DFT results

[TM] VS (space group Pnma) (remark: doubtful: it includes the strain energy of another functional's geometry): formation energy = -1.03 eV per atom; vs experiment: VS (phase not stated): formation enthalpy -45 kcal/mol (298 K)
[SevenNet-l3i5 (machine-learned potential)] TaNb5Mo6 (space group C2/m), Hf substituting for Nb (site 3 of 3), 1 in 10: substitution energy = -0.07 eV
[AM05] TiCu2Al (space group Fm-3m), tungsten at the copper position (WCu), 1-in-16 replacement: density of states within about 0.4 eV of the Fermi level = 0.468 states/eV per atom
[EAM (force field)] Fe2Mo (space group P63/mmc), (10-10) surface, 4.0 Å film: surface energy = 2.17 J/m²
[r2SCAN] CaWO4 (101) (space group I4_1/a), slab thickness = 9.5 Å: mean distance to the nearest neighbour = 1.885 Å, distance between the film's outermost nuclei = 8.575 Å, shortest distance between two atoms = 1.776 Å
[PBEsol] Ga3Al3P4As2 (space group Pm), neutral aluminum interstitial (Al_i), 24-atom cell, chemical potentials of the pure elements (remark: doubtful): formation energy = 2.70 eV
[r2SCAN] Co5Ge3 (space group P63/mcm), (10-11) surface, 3.7 Å film: surface energy = 1.25 J/m²
[r²SCAN+SOC] BaMgH4 (110) (space group Cmcm), slab thickness = 11.8 Å: surface energy = 0.59 J/m²
[r2SCAN] ZrWMoS6, neutral S vacancy (next to 1 Mo and 2 Zr) in a sheet, 27-atom cell: work function = 5.73 eV
[vdW-DF-cx] ZrIrP (100) (space group Pnma), slab thickness = 16.2 Å (remark: doubtful: it includes the strain energy of another functional's geometry): surface energy = 2.86 J/m²
[PBEsol+D3(BJ)-ATM] Ca2SiS4 (space group Fddd), (001) surface, 11.2 Å film: ionization energy = 6.06 eV
[r2SCAN] La2Zn6Ge3 (space group P-62m), indium at the zinc position (InZn) (7-fold site), 1-in-18 replacement: substitution energy = 0.58 eV
[HSE06] NiAsS (010) (space group Pca2_1), slab thickness = 5.6 Å (remark: doubtful: it includes the strain energy of another functional's geometry): surface energy = 0.69 J/m²
[SOGGA11] La2MnZnN (space group P4/mmm), neutral zinc vacancy (VZn), 30-atom cell, chemical potentials of the pure elements (remark: doubtful: it includes the strain energy of another functional's geometry): formation energy = 1.17 eV
[PET-MAD-S 1.6 (machine-learned potential)] Ca6Zn5Sn (space group Immm): bulk modulus = 37 GPa
[LDA] Si2Se, neutral silicon on the selenium site (SiSe) in a sheet, 24 atoms/cell: ionization energy = 4.81 eV
[TM] InAsF6 (11-20) (space group R-3), slab thickness = 15.2 Å: ionization energy = 7.60 eV
[r2SCAN] Sr5Al5Sn (space group P-6m2), neutral strontium vacancy (VSr) (16-fold site), 44 atoms/cell: density of states within about 0.4 eV of the Fermi level = 0.429 states/eV per atom
[LDA] ZrNb2Pt (space group Ama2): theoretical band gap = 0.00 eV
[PBEsol] orthorhombic MnCoGe (001), slab thickness = 3.5 Å: surface energy = 2.26 J/m²
[LDA] GeSc2Te4 (100) (space group I-4m2), slab thickness = 8.7 Å (remark: doubtful: it includes the strain energy of another functional's geometry): surface energy = 0.43 J/m²
[PBEsol+DMFT] TaMo2CrN2 (space group P4mm), Pb substituting for Ta, 1 in 4: largest lasting moment of a d shell in the paramagnet = 2.312 μB, largest instantaneous moment of a d shell = 2.814 μB
[MACE-MPA-0 (machine-learned potential)] Nb12AlSi5C6 (space group P-62m): transverse speed of sound in a polycrystal = 3.505 km/s, elastic Debye temperature = 482.6 K
[PBEsol] Mn2FeCo (space group I4/mmm), (100) surface, 3.4 Å film: surface energy = 3.30 J/m²